Calculations on La2CrGa6 [Fm-3m] with PBEsol+DMFT (remark: not the ground state) yield a maximum PM-phase persistent d-shell moment of 3.255 μB and an instantaneous d-shell moment (maximum over sites) of 3.545 μB. With PBEsol+DMFT, we obtain for a (0001)-cut slab of Co3Pd (approximately 8 Å thick, with Ni on the outermost Pd sites) a maximum PM-phase persistent d-shell moment of 1.421 μB, an instantaneous d-shell moment (maximum over sites) of 1.821 μB and a quasiparticle mass renormalization of 3.560. With PBEsol+DMFT, we obtain for orthorhombic CrPtPdNi [F222] a maximum PM-phase persistent d-shell moment of 3.177 μB and an instantaneous d-shell moment (maximum over sites) of 3.520 μB. Calculations on a substitutional arsenic impurity at the tin site (As(Sn)) in hexagonal Mn3Sn [P63/mmc] (1 in every 6 substituted) with PBEsol+DMFT yield a maximum PM-phase persistent d-shell moment of 2.006 μB and an instantaneous d-shell moment (maximum over sites) of 2.679 μB. Calculations on cubic iron monosilicide (FeSi) [Pm-3m] with PBEsol+DMFT yield a maximum PM-phase persistent d-shell moment of 0.116 μB and an instantaneous d-shell moment (maximum over sites) of 1.553 μB. With PBEsol+DMFT, we obtain for triclinic TaMoS4 [P1] a maximum PM-phase persistent d-shell moment of 0.176 μB and an instantaneous d-shell moment (maximum over sites) of 1.749 μB. With PBEsol+DMFT, we obtain for rhombohedral Ca3MnNiO6 [R-3c] (remark: not the ground state) a maximum PM-phase persistent d-shell moment of 2.928 μB and an instantaneous d-shell moment (maximum over sites) of 3.127 μB. Calculations on orthorhombic Mg2MnSe3 (100) [Imm2] (6.3 Å thick film) with PBEsol+DMFT (remark: not the ground state) yield a maximum PM-phase persistent d-shell moment of 4.831 μB and an instantaneous d-shell moment (maximum over sites) of 4.849 μB. Calculations on NbRhCo4 [F-43m] with PBEsol+DMFT yield a maximum PM-phase persistent d-shell moment of 0.630 μB and an instantaneous d-shell moment (maximum over sites) of 1.749 μB. With PBEsol+DMFT, we obtain for a (001)-cut slab of Ir2RhAl8 (~11 Å thick, indexed on the ordered crystal's axes, outermost Al replaced by Ti) a maximum PM-phase persistent d-shell moment of 0.614 μB, an instantaneous d-shell moment (maximum over sites) of 1.735 μB and a quasiparticle mass renormalization of 1.361. With PBEsol+DMFT, we obtain for tetragonal Ti2FeIr2PdAl2 [P-4m2] a maximum PM-phase persistent d-shell moment of 0.644 μB and an instantaneous d-shell moment (maximum over sites) of 1.782 μB. With PBEsol+DMFT, we obtain for tetragonal Fe8Sn (001) [I4/mmm] (5.3 Å thick film) a maximum PM-phase persistent d-shell moment of 2.443 μB and an instantaneous d-shell moment (maximum over sites) of 2.689 μB.